* Ba3SrMg2S6 (No. 8): r2SCAN lowest optical phonon at the zone centre (negative if imaginary) 58.64 cm⁻¹, mean electronic relative permittivity 4.584, long-wavelength refractive index (mean over directions) 2.141
* HfTiSi (No. 139): MACE-MPA-0 (machine-learned potential) volume 17 Å³ per atom
* YBC (P-6m2): PBEsol density of states within about 0.4 eV of the Fermi level 0.127 states/eV per atom, highest zone-centre vibration of the computed cell 816.4 cm⁻¹
* Hf4AgCu (No. 123): BLYP density of states within about 0.2 eV of the Fermi level 0.542 states/eV per atom
* ZrIrCuAl (No. 216): HSE12s elastic constant C44 46.29 GPa, Poisson's ratio (Hill average) 0.395, longitudinal speed of sound in a polycrystal 4.804 km/s, transverse speed of sound in a polycrystal 2.001 km/s, elastic Debye temperature 270.3 K
* TiCu2Pt (No. 99): PBEsol elastic constant C13 164.2 GPa, elastic constant C33 208.6 GPa, elastic constant C44 107.4 GPa, Drude plasma energy (mean over directions) 4.612 eV, Drude plasma energy (in the basal plane) 4.717 eV, Drude plasma energy (along c) 4.396 eV
* MgTiGa2 (P4/mmm): HSE06 (remark: doubtful: it includes the strain energy of another functional's geometry) formation energy -0.3 eV per atom
* Zn8AgAu (No. 10): SevenNet-l3i5 (machine-learned potential) volume 16 Å³ per atom